DFT results

Ba1 O6 Os2 in P4/mmm by r²SCAN -> volume per atom 13 Å³ per atom